{"compound": "ScSbTe3", "space_group": "Pnma", "system": "Sb(Sc) center, at the chemical potential limit most favorable to the defect", "method": "r2SCAN+rVV10 with HSE06 band edges", "remark": "further charges may be stable", "formation energy with Fermi level in mid gap [eV]": 0.09}
{"compound": "strontium hafnium oxide (Sr4Hf3O10)", "space_group": "I4/mmm", "system": "(100) facet, terminated by Sr4Hf3O10 over Sr4Hf3O10, from the bulk band edges", "method": "DFT-HSE06", "ionization potential [eV]": 5.32}
{"compound": "Sn2O(SO4)", "space_group": "P-421c", "system": "C on O's site, site 8e at 0.17 0.19 0.65", "method": "r2SCAN with HSE06 band edges", "zero phonon line (electron capture at charge -1) [eV]": 2.33, "relaxation energy (electron capture at charge -1) [eV]": 1.04, "mean phonon energy (electron capture at charge -1) [meV]": 62, "classical barrier to nonradiative capture (electron capture at charge -1) [eV]": 0.40, "emission peak if radiative (electron capture at charge -1) [eV]": 1.29, "emission width at 300 K (electron capture at charge -1) [eV]": 0.66}
{"compound": "manganese platinum fluoride (MnPtF6)", "space_group": "R-3", "system": "(01-12) facet, terminated by F over 2 F, from the bulk band edges", "method": "r2SCAN+U", "ionization potential [eV]": 8.24}